DFT results

## the reaction cyclo[C(CH2CH2)CHCHCHCHCH]* + O* → cyclo[C(CHCH2)CHCHCHCHCH]* + OH* on Ru(10-15)
r2SCAN+rVV10//rev-vdW-DF2 results
remark: not checked against measurements
reaction energy at infinite separation of the adsorbed species: -0.39 eV

## reaction Al(N(CH3)2)(CH3)* → Al(CH3)* + N(CH3)2* on Mo(321)
r2SCAN+rVV10//rev-vdW-DF2 results
remark: this method puts whole depositions too far uphill
reaction energy at infinite separation of the adsorbed species: -0.77 eV

## bond-breaking step that turns adsorbed CH3CH(CH2)NC(CH3)NCH(CH3)CH3 into adsorbed CH3CH(CH3)NC(CH3)NC(CH2)CH3 plus hydrogen adatom on Co/Si-terminated CoSi(100)
RPBE//rev-vdW-DF2 results
remark: not checked against measurements
reaction energy at infinite separation of the adsorbed species: 0.04 eV

## C2H2(ads) → 2 CH(ads) on Rh(111) with 15.9 preadsorbed Zn atoms per nm², slab cell with a surface area of 1.01 nm²
r2SCAN+rVV10//rev-vdW-DF2 results
remark: not checked against measurements; the slab's lower magnetic state isn't used
reaction energy at infinite separation of the adsorbed species: 2.05 eV

## amorphous SiO2 with 4.1 OH per nm², reaction O-[C6H15Si]* + HfCp(NMe2)3 → O-Hf(C5H5)(NMe2)2* + [C6H15Si]NMe2 (HfCp(NMe2)3 = (cyclopentadienyl)tris(dimethylamido)hafnium) at a full inhibitor layer of butyl(dimethylamino)dimethylsilane (bound by SiMe2(nBu)(NMe2) + H* → SiC6H15* + C2H7N; 2.1 per nm²), less one molecule per cell,, 1.45 nm² cell
ωB97M-V//r2SCAN+rVV10 results
remark: not checked against measurements; one patch of a glass that a learned potential made; the slab has a lower form
final-state energy with products adsorbed, relative to reactants at infinite separation: -0.33 eV

## clean W(110), reaction [C4H11O3Si]H* + HfCl4 → [C4H11O3Si]HfCl3* + HCl at a full inhibitor layer of butyltrihydroxysilane (bound by Si(nBu)(OH)3 → SiC4H11O3* + ½ H2; 5.4 per nm²), in-plane cell area 1.48 nm²
r2SCAN+rVV10 results
remark: not checked against measurements; a product has no bond to the surface, and might desorb; the separated products may be too high
energy of the separated products relative to the separated reactants: 1.15 eV

## dissociation of adsorbed AlH2Cl into adsorbed AlH2 and Cl on Cu(111)
r2SCAN+rVV10//rev-vdW-DF2 results
remark: this method puts whole depositions too far uphill
reaction energy at infinite separation of the adsorbed species: 0.39 eV

## SiClI2* → SiClI* + I* on the Si/Ti-terminated C54-TiSi2(131) surface (lattice parameters a < b < c)
rev-vdW-DF2 results
remark: not checked against measurements
reaction energy at infinite separation of the adsorbed species: -1.11 eV